Computed values

Formula; System; Theory; Remark; Vacuum-referenced Y 3d5/2 core-level binding energy calibrated against one experimental peak [eV]
fluorinated (111) surface of cubic bixbyite Y2O3 with 9.3 F atoms per nm²; "surface Y atom (bonded to 4 O and 2 F; 0.9 Å below the surface's top heavy atom)"; r²SCAN ΔSCF on r²SCAN+rVV10 geometries; "its lab check passed, but had no case like this; one of several forms of this termination; its calibration, in a metal, may not carry over; less sure for a transition metal in a compound"; 161.91